compound  symmetry  case  method  remark  result
CuCl₂ (001) surface  -  reaction Cu(CNCH3)* + 2 Cl* → Cu vacancy + CuCl2(CNCH3)(g) at a top Cu atom (originally bonded to 4 Cl), 1.67 nm² cell  rev-vdW-DF2//r2SCAN+rVV10  not checked against measurements; a lower magnetic state may exist; a structure isn't fully relaxed; another spin state is close in energy; includes a change of distant moments; its electronic state is in doubt  desorption energy of the volatile etch product 2.80 eV
vitreous Zr₂Al₂O₇  -  reaction Zr-O + HBr → Zr-Br + H-O of one molecule with one Zr-O bond, at one 2.17 Å bond picked as typical, with the attacked Zr bonded to 8 O, and the leaving O to 1 Al and 2 Zr at angles of 97° and 112° to the bond  PBE0-D3(BJ) on r2SCAN+rVV10 geometries  a learned potential made the glass  theoretical HOMO–LUMO gap at Γ of the initial molecule-free cell 6.10 eV
zinc blende indium(III) phosphide  F4̄3m  point defect Rh_In, net spin 1 μB at charge +1 and 2 μB at charge 0  DD-r2SCAN  the spin is unsure  offset ΔQ of the potential energy curve minima for charge states +1 and 0 2.42 amu^½ Å; max. atomic displacement, +1/0 0.12 Å
Al(CH₃)ClF* → Al(CH₃)Cl* + F* on D0₂₃-ZrAl₃(110), Al-terminated  -  -  optB88-vdW//rev-vdW-DF2  this method puts whole depositions too far uphill  reaction energy E_rxn, non-interacting separate adsorbates 0.30 eV
GaN(101̄0) with one F atop each top-layer Ga and one H atop each top-layer N, after 2.0 HF/nm² uptake  -  reaction HF(g) → HF(surface, split or whole), 0.99 nm² cell  rev-vdW-DF2//r2SCAN+rVV10  not checked against measurements  ΔE_r averaged over coverage from 0 to this value -0.50 eV; mean differential reaction energy over the coverage step from 1.0 per nm² to this coverage -0.51 eV
wurtzite aluminum nitride  -  point defect Tc_Al, charge -2, spin 2, about Cs symmetry, nucleus: N with 3 Al at 1.81 to 1.82 Å and 1 Tc at 2.28 Å, 2.28 Å from the atom with the most spin, mean of 2 alike  HSE06  -  ¹⁴N isotropic hyperfine coupling constant 3.41 MHz; dipolar hyperfine coupling T of ¹⁴N (A∥ = A_iso + 2T) -0.39 MHz; ¹⁴N quadrupole coupling constant e²qQ/h -0.49 MHz; quadrupole asymmetry parameter 0.85; site spin magnetisation (Voronoi-cell integration) 0.102 electrons; s-orbital spin population in the atom's PAW sphere 0.005 electrons
anatase-phase TiO₂ in which 2 Mg and 4 Sb replace Ti atoms in a cell of 12 formula units  -  lowest arrangement found, stress-free, space group P-1  PBEsol  not checked against measurements  theoretical band gap 2.97 eV
Ti2N  P42/mnm  Zr migration by the vacancy mechanism, on Ti's site, paired with a vacancy of Ti  PBEsol on r2SCAN geometries  not checked against measurements; activation energies built on it missed their lab check  energy barrier for migration parallel to [001] 2.39 eV; upper bound on the 3D migration barrier 2.43 eV; energy of the highest solute–vacancy exchange transition state above the lowest-energy solute–vacancy pair 2.01 eV
cubic trimolybdenum silicide (Mo₃Si)  Pm3̄n  beryllium diffusion via vacancies, on Mo's site, paired with a vacancy of Mo  RPBE on r2SCAN geometries  not checked against measurements  E_b(solute–vacancy), with E_b > 0 for attraction 0.05 eV
BH₃* dissociation to BH₂* + H* on O/Mo(110) with 10.7 O atoms/nm²  -  1.12 nm² cell  optB88-vdW//rev-vdW-DF2  the same calculation in rev-vdW-DF2 missed its lab check on clean surfaces' barriers; the layer rearranges into a higher form than its reference, and a lower one may exist; the layer rearranges into a lower form than its reference; the layer has a lower arrangement that the search missed  reverse barrier height, E_b,rev, from products at infinite separation on the surface 0.31 eV
bare α-Al2O3(0001)  -  intact adsorbed NbCl5, coverage 0.73 per nm²  r2SCAN on r2SCAN+rVV10 geometries  at best metastable, as a reacted form is lower  ΔE_vac relative to the adsorbate-free surface 0.82 eV
bare CoSi2(111), ending in a Si-Co-Si trilayer  -  Cl atom (bonded to Sn; one of 2 alike) of intact adsorbed SnCl4, coverage 0.91 per nm²  r2SCAN on r2SCAN+rVV10 geometries  partly dissociated, with a bond stretched by over 18%; at best metastable, as a reacted form is lower  initial-state Bader charge of Cl (no core hole) -0.55 e; Q_Bader of Cl (final state, incl. core-hole charge) 0.04 e; screening electrons gained by the adsorbate with the core hole (Bader count, which overstates charge transfer) 0.62; range (max − min) of Cl 2p3/2 shifts over like atoms in the initial-state approximation 0.08 eV
amorphous In-Ga oxide (In:Ga = 1:2)  -  O atom (bonded to 1 In and 3 Ga at 1.86 to 2.34 Å), defect-free, quenched sample 6  r2SCAN with semicore states  such values missed their lab check; a learned potential made the glass; the sign means little, as η is near 1  C_Q (e²qQ/h) of ¹⁷O -3.41 MHz
reaction Rh(hfac)(CO)2* → Rh(CO)2* + hfac* on Rh(111) precovered with 2.5 I per nm²  -  1.57 nm² cell, hfac: hexafluoroacetylacetonate  harmonic transition-state theory on RPBE//rev-vdW-DF2  the barrier may be too high, as the path starts above the reactants' lowest state  log₁₀ of the reaction probability per gas-surface collision at 300 °C, without blocking by the layer -13.8
Si–O bond cleavage in Si(OH)₃-OSi(OH)₂F (a cluster model of SiO₂) by OH⁻ in aqueous solution  -  3 further explicit waters, etchant at 1 mol/L, associative path  ωB97M-V/C-PCM//B3LYP-D4  this method missed its lab check; the change with temperature is unreliable  lg(k/s⁻¹) per bond from Eyring theory at 80 °C and c(etchant) = 1 mol/L 1.6
vitreous MgAl₂O₄  -  one H2 molecule, at one cell's lowest site, centred 2.46 Å from the nearest atom of the undisturbed glass, closest contact H to O 2.40 Å  PBE0-D3(BJ) on r2SCAN+rVV10 geometries  not checked against measurements; a learned potential made the glass  binding energy of the dissolved species in the host (free gas as zero, negative if bound) 0.12 eV
diamond cubic Si  Fd-3m  Bi on Si's site next to Zn on Si's site, charge 0, spin 1/2, about Cs symmetry, nucleus: Si with 4 Si at 2.35 to 2.36 Å, 6.05 Å from the atom with the most spin, mean of 2 alike  HSE06  probably depends on the cell's size; the isotropic part lacks core polarization  ²⁹Si HFC A_xx (principal value of smallest magnitude) -2.16 MHz; middle principal silicon-29 HFC value by magnitude -2.51 MHz; largest-magnitude principal value of the ²⁹Si hyperfine tensor -14.1 MHz
TiAlN2  I41/amd  interstitial Br, most stable site, Br taken from HBr with release of H2  r2SCAN+rVV10 on rescaled r2SCAN geometries  not checked against measurements; the small cell strains the interstitial, raising its energy  solution energy without ZPE correction 10.42 eV; heat of solution with the ZPE correction calculated in r2SCAN 10.44 eV
GeH₄ + CH₃CH(CH₃)OH → GeH₃OCH(CH₃)₂ + H₂ (gas-phase protonolysis)  -  -  ωB97X-D3(BJ)  -  reaction entropy change ΔS at 298 K and a pressure of 1 bar -24.1 J/(mol K); reaction zero-point energy change ΔE_ZPE -15.7 kJ mol⁻¹
non-crystalline Ga-Zn oxide of metal composition Ga:Zn = 5:1  -  O atom (bonded to 2 Ga and 1 Zn at 1.83 to 2.05 Å) (the higher in coupling of 2 such), defect-free, quenched sample 4  r2SCAN with semicore states  such values missed their lab check; a learned potential made the glass  C_Q (e²qQ/h) of ¹⁷O 5.22 MHz
normal As-As bond close to the interface between Al₂O₃ and the As-terminated GaAs(001) surface  -  1.0 Å into the GaAs from interface 1, the upper As-terminated (001) face of GaAs against Al2O3, at a site bonded to 1 As + 2 Ga  HSE06  one site in one model  total spin magnetization in charge state 0 0.00 μ_B; shortest distance across the site, As-As (charge state 0) 2.53 Å
breaking by water, helped by H₃PO₄, of the Si-Si bond of an edge SiHF-Si on a ten-atom silicon cage capped with H (a (100)-face cluster model of silicon), in aqueous solution  -  3 further explicit waters, etchant at 1 mol/L, associative path  ωB97M-V/C-PCM//B3LYP-D4  this method missed its lab check  relative Gibbs energy of the pre-reactive complex (25 °C, separated reactants as zero) 33.4 kJ mol⁻¹; G_rel of the Si–O bond-forming, H-transfer transition state TS1 (25 °C, zero at separated reactants) 85.3 kJ mol⁻¹; free energy of intermediate 1 (adduct) at 25 °C with respect to the separated reactants 72.9 kJ mol⁻¹; Gibbs energy change from the separated reactants to transition state 2 (Si–Si bond scission) at 25 °C 91.6 kJ mol⁻¹; ΔG of the second intermediate vs. separated reactants (bond broken, new group bound to the center, 25 °C) 84.5 kJ mol⁻¹; Gibbs free energy change at 25 °C from the separated reactants to the third transition state (3 H transfers) 107.3 kJ mol⁻¹
antiferroelectric lead zirconium oxide  -  point defect Ptᵢ  G0W0 from r2SCAN + r2SCAN relaxation energies  a lower state may be missing; spin-orbit coupling matters here, and is left out; less sure for a partly filled d or f shell; the host's gap is unsure; not converged with the cell's size; not checked against measurements  transition level ε(2+/0) measured from the VBM 1.99 eV; transition level ε(0/2-) measured from the VBM 3.35 eV; transition level ε(2-/4-) measured from the VBM 3.60 eV
amorphous-phase Ga₂O₃  -  Ga atom (bonded to 4 O at 1.82 to 1.88 Å) (the higher in coupling of 2 such), defect-free, quenched sample 6  r2SCAN with semicore states  such values missed their lab check; a learned potential made the glass  ⁷¹Ga quadrupolar coupling constant C_Q 14.8 MHz
Hf(NMe2)4 adsorbed on diamond(111), with one H on each top C atom  -  coverage 1.14 per nm², intact  r2SCAN+rVV10  -  min. nonbonded d(H···H), adsorbate-surface 2.23 Å; largest Δr(Hf–N) upon adsorption 0.016 Å
amorphous In-Zn oxide (In:Zn = 2:1)  -  In atom (bonded to 5 O; 3.83 Å from the defect) at interstitial H (charge -1; as H on metal; nearest metals In at 1.8 Å, In at 1.9 Å, In at 3.0 Å, In at 3.4 Å and Zn at 3.7 Å)  HSE06 on r2SCAN geometries  such values missed their lab check, which had only other elements; a learned potential made the glass; usually not the lowest form at this charge; includes a lasting rearrangement of the glass  nuclear quadrupole interaction constant C_Q(¹¹⁵In) -202 MHz
SiH₄* on CsCl-structured RuSi(110), Ru/Si-terminated, precovered with 14.4 F nm⁻²  -  0.97 nm² cell  rev-vdW-DF2  this method missed its lab check on clean surfaces; the surface itself rearranges; an adsorbed state may be short-lived; only a state on top of the layer, and a chemisorbed one may have been missed; it may split as it lands; the layer has a lower arrangement that the search missed; may include a further rebuilding of the surface; the layer is metastable  energy of adsorption (negative = exothermic) -0.17 eV
non-crystalline In-Ga oxide of metal composition In:Ga = 1:5  -  Ga atom (bonded to 5 O; 2.63 Å from the defect) at an O vacancy holding one H (charge -1; as H on metal; the missing O was bonded to 1 In and 2 Ga; nearest metals Ga at 1.6 Å, In at 1.7 Å, Ga at 2.2 Å, Ga at 3.3 Å and In at 3.4 Å)  r2SCAN  such values missed their lab check; a learned potential made the glass; metals trap two of the electrons, and in HSE06 such forms are almost never as stable as charge +1; includes a lasting rearrangement of the glass  ⁷¹Ga quadrupolar coupling constant C_Q 15.7 MHz; η (EFG) 0.41
an N vacancy with added 2 H near the interface of Al2O3 on GaN(0001)  -  1.5 Å into the GaN from interface 1, the Ga face, (0001), of GaN against Al2O3  r2SCAN  one site in one model; an unsure charge correction; not checked against measurements  E_b relative to 2 free H atoms (positive if bound), at fixed charge q = -3 4.93 eV
Se-site As in free-standing GaSe single layer  -  -  rev-vdW-DF2  -  ground-state charge for electron chemical potential at midgap -1 e
non-crystalline In-Ga oxide of metal composition In:Ga = 1:1  -  Ga atom (with a share of the trapped electrons; neighbours O at 1.85, 1.87 and 1.94 Å; nearest metal Ga at 2.45 Å; 1.4 Å from the defect) at an O vacancy (charge 0; the missing O was bonded to 3 Ga; nearest metals Ga at 1.4 Å, Ga at 1.9 Å, Ga at 2.3 Å, In at 3.4 Å and Ga at 3.7 Å)  LAK on r2SCAN geometries  such values missed their lab check; a learned potential made the glass  ⁷¹Ga quadrupolar coupling constant C_Q 14.8 MHz; η (EFG) 0.70
4H-SiC  P63mc  C on Si's site next to Cl on C's site, on the hexagonal site of C and the quasi-cubic site of Si, net spin 0 μB at charge +3 and 1 μB at charge +2, in a metastable form at charge +2  DD-r2SCAN  such values missed their lab check  vertical photoluminescence energy for electron capture at charge +3 2.12 eV; vertical optical transition energy for electron ionization at q = +2 2.91 eV; vertical emission energy for recombination of a valence band hole with the defect in charge state +2 0.59 eV; vertical optical transition energy for hole ionization at q = +3 1.38 eV